Zr2HfN3(10-10) (space group P-3m1, no. 164), 11.1 Å thick film by DFT (PBEsol) => nearest-neighbor distance averaged over all atoms 2.164 Å, distance between the top and bottom atomic planes of the slab 9.795 Å, closest atom–atom distance 2.018 Å
ZnSe(1 1 0), 8.0 Å thick film by DFT (PBEsol) => nearest-neighbor distance averaged over all atoms 2.392 Å, distance between the top and bottom atomic planes of the slab 6.365 Å, closest atom–atom distance 2.382 Å
ScSbSe2Te (space group R3m), sheet, 3 layers by PBE+D3(BJ) => nearest-neighbor distance averaged over all atoms 2.799 Å, vertical height h between the lowest and highest atoms 25.98 Å, avg. interlayer spacing 9.598 Å
SrGaAl2As (space group P3m1), (11-20) surface, 4.2 Å film by DFT (r2SCAN) => nearest-neighbor distance averaged over all atoms 2.622 Å, distance between the top and bottom atomic planes of the slab 2.816 Å, closest atom–atom distance 2.459 Å
Hf2N2S(11-20) (space group P63/mmc, no. 194), 3.6 Å thick film by DFT (PBEsol) => nearest-neighbor distance averaged over all atoms 2.114 Å, distance between the top and bottom atomic planes of the slab 2.472 Å, closest atom–atom distance 2.003 Å
ZrTaN(1 0 0) (space group P4/nmm, no. 129), 4.6 Å thick film by DFT (PBEsol) => nearest-neighbor distance averaged over all atoms 2.079 Å, distance between the top and bottom atomic planes of the slab 3.085 Å, closest atom–atom distance 1.987 Å
AlInPSb(11-20) (space group R3m, no. 160), 4.3 Å thick film by DFT (PBE) => nearest-neighbor distance averaged over all atoms 2.474 Å, distance between the top and bottom atomic planes of the slab 3.270 Å, closest atom–atom distance 2.312 Å
TaN(10-10) (space group P63/mmc, no. 194), 7.6 Å thick film by DFT (PBE) => nearest-neighbor distance averaged over all atoms 2.175 Å, distance between the top and bottom atomic planes of the slab 6.298 Å, closest atom–atom distance 2.122 Å
half-Heusler ZrNiSn (space group F-43m), (110) surface, 4.3 Å film by DFT (PBEsol) => nearest-neighbor distance averaged over all atoms 2.462 Å, distance between the top and bottom atomic planes of the slab 2.471 Å, closest atom–atom distance 2.364 Å
AlSc3N4(11-20) (space group R-3m, no. 166), 4.7 Å thick film by DFT (PBEsol) => nearest-neighbor distance averaged over all atoms 2.070 Å, distance between the top and bottom atomic planes of the slab 3.058 Å, closest atom–atom distance 1.918 Å
TaAlO4(1 1 0) (space group I41md, no. 109), 4.6 Å thick film by DFT (PBE) => nearest-neighbor distance averaged over all atoms 1.848 Å, distance between the top and bottom atomic planes of the slab 4.254 Å, closest atom–atom distance 1.828 Å
BeTe (space group F-43m), (110) surface, 6.0 Å film by DFT (PBEsol) => nearest-neighbor distance averaged over all atoms 2.382 Å, distance between the top and bottom atomic planes of the slab 4.279 Å, closest atom–atom distance 2.368 Å